Simulation summary

1. SnCdS2 [Cm]: PBE+D3(BJ) average distance from the Cd site to its 3 nearest neighbors 2.719 Å